DFT results

compound & method & remark & result \\
\hline
single Na adatom on clean Si(100)-p(2×2) with buckled dimers & transition-state theory on rev-vdW-DF2 with r2SCAN+rVV10's prefactor & the same calculation in r2SCAN+rVV10 missed its lab check on barriers; the search for paths was incomplete; probably depends on the cell's size & rate per path of hopping in the second easiest direction (25 °C) 1.5e+09 s⁻¹; rate per path of hopping in the second easiest direction (100 °C) 5.7e+09 s⁻¹; rate per path of hopping in the second easiest direction (250 °C) 2.7e+10 s⁻¹ \\
single Si atom adsorbed on clean NiAl(110) & transition-state theory on rev-vdW-DF2 with r2SCAN+rVV10's prefactor & the same calculation in r2SCAN+rVV10 missed its lab check on barriers & rate per path of hopping in the second easiest direction (25 °C) 110 s⁻¹; rate per path of hopping in the second easiest direction (100 °C) 15000 s⁻¹; rate per path of hopping in the second easiest direction (250 °C) 4.1e+06 s⁻¹; rate per path of hopping in the second easiest direction (400 °C) 9.1e+07 s⁻¹ \\
isolated Mn_ad on Cu(110) (biaxial tension, ε = 1.5%) & transition-state theory on PBEsol with r2SCAN+rVV10's prefactor & not checked against measurements & rate per path of hopping in the second easiest direction (25 °C) 2.2e-09 s⁻¹; rate per path of hopping in the second easiest direction (100 °C) 4.1e-05 s⁻¹; rate per path of hopping in the second easiest direction (250 °C) 2.9 s⁻¹; rate per path of hopping in the second easiest direction (400 °C) 1400 s⁻¹ \\
single indium adatom on the bare NiSi(010) surface indexed in the Pnma setting with b as the smallest lattice parameter & transition-state theory on r2SCAN+rVV10 & this method missed its lab check on barriers; probably depends on the cell's size; the thin slab distorts; the surface is metastable, as it has a lower form & rate per path of hopping in the second easiest direction (25 °C) 0.30 s⁻¹; rate per path of hopping in the second easiest direction (100 °C) 140 s⁻¹; rate per path of hopping in the second easiest direction (250 °C) 150000 s⁻¹; rate per path of hopping in the second easiest direction (400 °C) 7.1e+06 s⁻¹ \\